Computed values

amorphous Ga-Zn-O with Ga:Zn = 1:5, Zn atom (bonded to 4 O; to 5 O without the defect; 1.95 Å from the defect) at an O vacancy (charge 0; the missing O was bonded to 1 Ga and 3 Zn; nearest metals Ga at 1.4 Å, Zn at 1.7 Å, Zn at 2.0 Å, Zn at 2.3 Å and Zn at 3.4 Å) / r2SCAN (remark: such values missed their lab check; a learned potential made the glass) / quadrupole coupling C_Q of ⁶⁷Zn -31.6 MHz / field-gradient asymmetry η 0.40
amorphous In-Ga-Zn oxide (In:Ga:Zn = 1:1:4), Zn atom (bonded to 4 O at 1.93 to 2.01 Å), defect-free, quenched sample 6 / LAK on r2SCAN geometries (remark: such values missed their lab check; a learned potential made the glass) / quadrupole coupling C_Q of ⁶⁷Zn 15.6 MHz
amorphous In-Zn-O with In:Zn = 2:1, Zn atom (bonded to 4 O; 3.96 Å from the defect) at an O vacancy holding one H (charge -1; as H on metal; the missing O was bonded to 2 In and 1 Zn; nearest metals In at 1.4 Å, In at 2.0 Å, Zn at 3.1 Å, Zn at 3.2 Å and In at 3.7 Å) / r2SCAN (remark: such values missed their lab check; a learned potential made the glass; metals trap two of the electrons, and in HSE06 such forms are almost never as stable as charge +1; includes a lasting rearrangement of the glass) / quadrupole coupling C_Q of ⁶⁷Zn 32.6 MHz / field-gradient asymmetry η 0.36
amorphous In-Ga-Zn oxide (In:Ga:Zn = 2:1:3), Zn atom (bonded to 4 O; 2.85 Å from the defect) at interstitial H (charge -1; as a hydroxyl; nearest metals In at 2.5 Å, In at 2.5 Å, Zn at 2.9 Å, In at 2.9 Å and Zn at 3.0 Å) / LAK on r2SCAN geometries (remark: such values missed their lab check; a learned potential made the glass; metals trap two of the electrons, and in HSE06 such forms are almost never as stable as charge +1; includes a lasting rearrangement of the glass) / quadrupole coupling C_Q of ⁶⁷Zn 41.7 MHz
amorphous In-Zn oxide (In:Zn = 1:3), Zn atom (bonded to 4 O; 3.56 Å from the defect) at an O vacancy holding two H (charge +2; as one H on metal and a hydroxyl; the missing O was bonded to 1 In and 3 Zn; nearest metals In at 1.9 Å, Zn at 2.2 Å, Zn at 2.2 Å, Zn at 2.3 Å and In at 3.3 Å) / LAK on r2SCAN geometries (remark: such values missed their lab check; a learned potential made the glass) / quadrupole coupling C_Q of ⁶⁷Zn 13.0 MHz
amorphous In-Zn-O with In:Zn = 1:2, Zn atom (bonded to 4 O; 1.94 Å from the defect) at an O vacancy holding one H (charge +1; as H on metal; the missing O was bonded to 2 In and 2 Zn; nearest metals Zn at 1.9 Å, In at 2.0 Å, Zn at 2.3 Å, In at 2.4 Å and Zn at 3.3 Å) / r2SCAN (remark: such values missed their lab check; a learned potential made the glass) / quadrupole coupling C_Q of ⁶⁷Zn 31.2 MHz / field-gradient asymmetry η 0.27
amorphous Ga-Zn-O with Ga:Zn = 1:1, Zn atom (bonded to 4 O; 3.95 Å from the defect) at an O vacancy holding two H (charge +2; as one H on metal and a hydroxyl; the missing O was bonded to 2 Ga and 1 Zn; nearest metals Zn at 1.7 Å, Ga at 1.8 Å, Ga at 3.0 Å, Ga at 3.1 Å and Ga at 3.6 Å) / HSE06 on r2SCAN geometries (remark: such values missed their lab check; a learned potential made the glass; includes a lasting rearrangement of the glass) / quadrupole coupling C_Q of ⁶⁷Zn 22.2 MHz
amorphous Ga-Zn-O with Ga:Zn = 1:2, Zn atom (bonded to 4 O at 1.89 to 2.03 Å), defect-free, melt-quenched sample 4 / LAK on r2SCAN geometries (remark: such values missed their lab check; a learned potential made the glass) / quadrupole coupling C_Q of ⁶⁷Zn -22.3 MHz
amorphous In-Ga-Zn oxide (In:Ga:Zn = 1:3:6), Zn atom (bonded to 4 O at 1.93 to 2.19 Å), defect-free, quenched sample 5 / r2SCAN with semicore states (remark: such values missed their lab check; a learned potential made the glass) / quadrupole coupling C_Q of ⁶⁷Zn 26.0 MHz
a-In–Ga–Zn–O with cation ratio In:Ga:Zn = 2:1:2, Zn atom (bonded to 4 O at 1.94 to 2.05 Å) (the lower in coupling of 2 such), defect-free, melt-quenched sample 5 / LAK on r2SCAN geometries (remark: such values missed their lab check; a learned potential made the glass) / quadrupole coupling C_Q of ⁶⁷Zn 13.7 MHz
amorphous In-Ga-Zn oxide (In:Ga:Zn = 1:2:1), Zn atom (bonded to 5 O at 1.93 to 2.15 Å), defect-free, quenched sample 6 / r2SCAN with semicore states (remark: such values missed their lab check; a learned potential made the glass) / quadrupole coupling C_Q of ⁶⁷Zn 24.8 MHz
amorphous In-Zn oxide (In:Zn = 1:5), Zn atom (bonded to 5 O at 1.98 to 2.23 Å), defect-free, quenched sample 5 / LAK on r2SCAN geometries (remark: such values missed their lab check; a learned potential made the glass) / quadrupole coupling C_Q of ⁶⁷Zn 13.9 MHz
a-In–Ga–Zn–O with cation ratio In:Ga:Zn = 1:1:2, Zn atom (bonded to 5 O; 2.81 Å from the defect) at interstitial H (charge +1; as a hydroxyl; nearest metals Zn at 2.4 Å, Zn at 2.6 Å, Zn at 2.8 Å, Ga at 2.9 Å and In at 3.0 Å) / r2SCAN (remark: such values missed their lab check; a learned potential made the glass; includes a lasting rearrangement of the glass) / quadrupole coupling C_Q of ⁶⁷Zn 27.6 MHz / field-gradient asymmetry η 0.63
amorphous In-Ga-Zn oxide (In:Ga:Zn = 1:4:1), Zn atom (bonded to 4 O; to 5 O without the defect; 2.89 Å from the defect) at interstitial H (charge -1; as a hydroxyl; nearest metals Ga at 2.5 Å, Ga at 2.5 Å, Ga at 2.7 Å, Ga at 2.9 Å and Zn at 2.9 Å) / HSE06 on r2SCAN geometries (remark: such values missed their lab check; a learned potential made the glass; metals trap two of the electrons, and in HSE06 such forms are almost never as stable as charge +1; includes a lasting rearrangement of the glass) / quadrupole coupling C_Q of ⁶⁷Zn -17.3 MHz
amorphous In-Ga-Zn oxide (In:Ga:Zn = 5:1:6), Zn atom (bonded to 4 O; to 5 O without the defect; 3.22 Å from the defect) at an O vacancy holding two H (charge +2; as one H on metal and a hydroxyl; the missing O was bonded to 1 In and 2 Zn; nearest metals Zn at 1.9 Å, Zn at 2.0 Å, In at 2.2 Å, Zn at 2.7 Å and Zn at 3.1 Å) / r2SCAN (remark: such values missed their lab check; a learned potential made the glass) / quadrupole coupling C_Q of ⁶⁷Zn -17.2 MHz / field-gradient asymmetry η 0.86